DFT results

Within a learned potential, on a structure that the potential relaxed and DFT didn't, Zr2SiB3 (Cmcm) is found to have a volume by a learned potential, on a structure that it relaxed and DFT didn't of 12.01 Å³ per atom, a formation energy by a learned potential, on a structure that it relaxed and DFT didn't of -0.822 eV per atom and an energy above rivals by a learned potential, on a structure that it relaxed and DFT didn't of 152 meV per atom.
LiMgIn (Pmma) was studied in a learned potential, on a structure that the potential relaxed and DFT didn't, where its volume by a learned potential, on a structure that it relaxed and DFT didn't equals 20.86 Å³ per atom, its formation energy by a learned potential, on a structure that it relaxed and DFT didn't equals -0.170 eV per atom and its energy above rivals by a learned potential, on a structure that it relaxed and DFT didn't equals 71 meV per atom.
Within a learned potential, on a structure that the potential relaxed and DFT didn't, Ba<sub>6</sub>CdGe<sub>2</sub> (P-62m) is found to have a volume by a learned potential, on a structure that it relaxed and DFT didn't of 39.60 Å³ per atom, a formation energy by a learned potential, on a structure that it relaxed and DFT didn't of -0.383 eV per atom and an energy above rivals by a learned potential, on a structure that it relaxed and DFT didn't of 83 meV per atom.
SrCuGe<sub>2</sub>Si (I4mm) was studied in a learned potential, on a structure that the potential relaxed and DFT didn't, where its volume by a learned potential, on a structure that it relaxed and DFT didn't equals 19.05 Å³ per atom, its formation energy by a learned potential, on a structure that it relaxed and DFT didn't equals -0.314 eV per atom and its energy above rivals by a learned potential, on a structure that it relaxed and DFT didn't equals 46 meV per atom.
Ni<sub>4</sub>Be<sub>3</sub>Si<sub>3</sub> (P3m1) was studied in a learned potential, on a structure that the potential relaxed and DFT didn't, where its volume by a learned potential, on a structure that it relaxed and DFT didn't equals 10.90 Å³ per atom, its formation energy by a learned potential, on a structure that it relaxed and DFT didn't equals -0.419 eV per atom and its energy above rivals by a learned potential, on a structure that it relaxed and DFT didn't equals 20 meV per atom.
Y3Ni4Sn13 (Pm-3n) was studied in a learned potential, on a structure that the potential relaxed and DFT didn't, where its volume by a learned potential, on a structure that it relaxed and DFT didn't equals 21.39 Å³ per atom, its formation energy by a learned potential, on a structure that it relaxed and DFT didn't equals -0.396 eV per atom and its energy above rivals by a learned potential, on a structure that it relaxed and DFT didn't equals 63 meV per atom.
Within a learned potential, on a structure that the potential relaxed and DFT didn't, Ti2Be2Si (Fdd2) is found to have a volume by a learned potential, on a structure that it relaxed and DFT didn't of 12.36 Å³ per atom, a formation energy by a learned potential, on a structure that it relaxed and DFT didn't of -0.375 eV per atom and an energy above rivals by a learned potential, on a structure that it relaxed and DFT didn't of 99 meV per atom.
Within a learned potential, on a structure that the potential relaxed and DFT didn't, HfPtP (P-6m2) is found to have a volume by a learned potential, on a structure that it relaxed and DFT didn't of 16.33 Å³ per atom, a formation energy by a learned potential, on a structure that it relaxed and DFT didn't of -1.093 eV per atom and an energy above rivals by a learned potential, on a structure that it relaxed and DFT didn't of 121 meV per atom.
NaCuP (P-6m2) was studied in a learned potential, on a structure that the potential relaxed and DFT didn't, where its volume by a learned potential, on a structure that it relaxed and DFT didn't equals 18.41 Å³ per atom, its formation energy by a learned potential, on a structure that it relaxed and DFT didn't equals -0.211 eV per atom and its energy above rivals by a learned potential, on a structure that it relaxed and DFT didn't equals 151 meV per atom.
Within a learned potential, on a structure that the potential relaxed and DFT didn't, Nb3As2Se5 (Pm-3m) is found to have a volume by a learned potential, on a structure that it relaxed and DFT didn't of 18.69 Å³ per atom, a formation energy by a learned potential, on a structure that it relaxed and DFT didn't of -0.811 eV per atom and an energy above rivals by a learned potential, on a structure that it relaxed and DFT didn't of 17 meV per atom.
Li2SrPtBe2 (P-3m1) was studied in a learned potential, on a structure that the potential relaxed and DFT didn't, where its volume by a learned potential, on a structure that it relaxed and DFT didn't equals 18.32 Å³ per atom, its formation energy by a learned potential, on a structure that it relaxed and DFT didn't equals -0.274 eV per atom and its energy above rivals by a learned potential, on a structure that it relaxed and DFT didn't equals 92 meV per atom.
K<sub>2</sub>Pd<sub>2</sub>In (P-3m1) was studied in a learned potential, on a structure that the potential relaxed and DFT didn't, where its volume by a learned potential, on a structure that it relaxed and DFT didn't equals 34.76 Å³ per atom, its formation energy by a learned potential, on a structure that it relaxed and DFT didn't equals -0.249 eV per atom and its energy above rivals by a learned potential, on a structure that it relaxed and DFT didn't equals 122 meV per atom.
Within a learned potential, on a structure that the potential relaxed and DFT didn't, PrPd2Sb (Fm-3m) is found to have a volume by a learned potential, on a structure that it relaxed and DFT didn't of 19.94 Å³ per atom, a formation energy by a learned potential, on a structure that it relaxed and DFT didn't of -0.898 eV per atom and an energy above rivals by a learned potential, on a structure that it relaxed and DFT didn't of 114 meV per atom.
CaRu<sub>2</sub>Al<sub>2</sub>B (P4/mmm) was studied in a learned potential, on a structure that the potential relaxed and DFT didn't, where its volume by a learned potential, on a structure that it relaxed and DFT didn't equals 16.00 Å³ per atom, its formation energy by a learned potential, on a structure that it relaxed and DFT didn't equals -0.481 eV per atom and its energy above rivals by a learned potential, on a structure that it relaxed and DFT didn't equals 46 meV per atom.
Ca<sub>4</sub>Ga<sub>3</sub>Al<sub>3</sub>O<sub>12</sub>Te (P-43n) was studied in a learned potential, on a structure that the potential relaxed and DFT didn't, where its volume by a learned potential, on a structure that it relaxed and DFT didn't equals 17.44 Å³ per atom, its formation energy by a learned potential, on a structure that it relaxed and DFT didn't equals -2.826 eV per atom and its energy above rivals by a learned potential, on a structure that it relaxed and DFT didn't equals 121 meV per atom.
Ru2BH (P63/mmc) was studied in a learned potential, on a structure that the potential relaxed and DFT didn't, where its volume by a learned potential, on a structure that it relaxed and DFT didn't equals 8.90 Å³ per atom, its formation energy by a learned potential, on a structure that it relaxed and DFT didn't equals -0.077 eV per atom and its energy above rivals by a learned potential, on a structure that it relaxed and DFT didn't equals 96 meV per atom.